When Pd$_{8}$Cr$_{2}$Ge (Immm) is calculated with r²SCAN, the Cr-site V$_{zz}$ is -0.70 ×10²¹ V/m², the quadrupole asymmetry parameter for chromium is 0.16, the Cr quadrupolar coupling constant C$_{Q}$ (absolute value) is 2.54 MHz, the highest nuclear quadrupole resonance frequency of chromium is 1.27 MHz, the Ge-site V$_{zz}$ is 9.39 ×10²¹ V/m² and the quadrupole asymmetry parameter for germanium is 0.34.
When EuFe2P2 (No. 139) is calculated with r²SCAN (remark: metallic, and in good metals electrons carry most of the heat), the Pugh's ratio B/G is 1.41, the longitudinal speed of sound is 4.51 km s⁻¹, the S-wave velocity V$_{S}$ is 2.72 km s⁻¹, the average sound velocity is 3.01 km s⁻¹, the Debye temperature (Θ$_{D}$) is 352 K and the κ$_{L}$,min is 0.85 W/mK.